Computed values

compound; space group; system; method; Cd displacement from the ideal lattice site [Å]
zinc oxide; -; cadmium incorporated on the zinc sublattice, electrically neutral; DFT (r2SCAN); 0.00
magnesium oxide; -; cadmium incorporated on the magnesium sublattice, electrically neutral; DFT (r2SCAN); 0.00
3C-silicon carbide; F4̄3m, #216; cadmium incorporated on the carbon sublattice, q = +1, 3 unpaired spins; DFT (r2SCAN); 0.00